First-principles data

cubic GeSi₅N₈ (space group F-43m), pressurized to 2 GPa by DFT (r2SCAN) (remark: without LO-TO splitting) => highest zone-center phonon 998 cm-1
orthorhombic CuAgLi (space group Imm2) by DFT (r2SCAN) => density of states within about 0.2 eV of the Fermi level 0.258 states/eV per atom, Drude plasma energy (mean over directions) 7.337 eV, resistivity times mean free path, ρλ (mean over directions) 9.909 10⁻¹⁶ Ω m²
orthorhombic ScZrY₂P₂ (space group Immm), +0.8% isotropic strain within the (001) plane by DFT (r2SCAN) => density of states within about 0.2 eV of the Fermi level 1.075 states/eV per atom, energy relative to the unstrained cell 1.442 meV/atom, mean in-plane stress, positive in tension 1.317 GPa
Th3Te3H3IBr2 (space group Cm), on the lattice of Th3Se3H3IBr2 by SevenNet-0+D3(BJ) (machine-learned potential) => lowest optical phonon at the zone centre (negative if imaginary) 37.34 cm⁻¹
Ru2B (space group Pnnm) by PET-MAD-S 1.6 (machine-learned potential) => volume 12 Å³/atom
rhombohedral Al₅In₂As₆Sb (space group R3m), -2.25% biaxial strain in (0001), no Poisson relaxation by WC => computed band gap 0.0 eV
LiAgAl2Se4 (space group I-42m) by DD-RSH-CAM => computed band gap 3.1 eV
rhombohedral Ga₃BP₄ (space group R3m) by DFT (PBEsol) => elastic constant C13 47.02 GPa, elastic constant C33 220.6 GPa, elastic constant C44 55.02 GPa, Poisson's ratio (Hill average) 0.240, Vickers hardness (empirical estimate) 9.095 GPa, longitudinal speed of sound in a polycrystal 6.651 km/s
monoclinic Cd₂Be₃STe₄ (space group Cm) by DFT (PBEsol) => electron effective mass 0.26 m_e
monoclinic AlGaSc₂N₄ (space group P2/m) by PBEsol on HSE06 bands with spin–orbit coupling => electron mobility at 300 K (mean over directions) 333.4 cm²/(V s), electron mobility at 300 K (along the stress) 296.9 cm²/(V s), electron mobility at 300 K (across the stress, on average) 351.7 cm²/(V s), hole mobility at 300 K (mean over directions) 171.0 cm²/(V s), hole mobility at 300 K (along the stress) 348.0 cm²/(V s), hole mobility at 300 K (across the stress, on average) 82.56 cm²/(V s)
orthorhombic ZnRb₂O₂ (space group Ibam), in the unit cell of K₂ZnO₂ by DFT (PBEsol) => lowest optical phonon at the zone centre (negative if imaginary) 50.74 cm⁻¹, mean electronic relative permittivity 3.625, long-wavelength refractive index (mean over directions) 1.904
cubic TaAlBa₂O₆ (space group Fm-3m) by hybrid DFT (HSE06) => computed smallest direct gap 5.145 eV